r²SCAN+rVV10 gives cubic Ag1 Cl6 Fr2 Y1 (Fm-3m, No. 225) an electron effective mass of 0.41 m_e.

r²SCAN+rVV10 predicts that NpBr3 (Cmcm) has an electron effective mass of 36.00 m_e.

r²SCAN+U+rVV10 gives MnGe3Br8 (R-3m) an electron effective mass of 0.48 m_e.

r²SCAN gives triclinic Cd3 Li2 O12 Se4 (P-1, No. 2) an electron effective mass of 2.00 m_e.